Computed values

clean Si(100)-p(2×2) with buckled dimers, surface Si atom (bonded to 3 Si, and to N of the adsorbate; 0.3 Å below the adsorbate-free surface's top heavy atom) beside reacted Ta(NtBu)(NEt2)3 (split into C12H29N3Ta (on Si) and C4H10N (on Si)), coverage = 0.42/nm2 by r2SCAN+rVV10 (remark: other products may be lower) → shortest bond length Si-Si 2.38 Å, longest bond length Si-Si 2.51 Å, bond length Si-N (to the adsorbate) 1.82 Å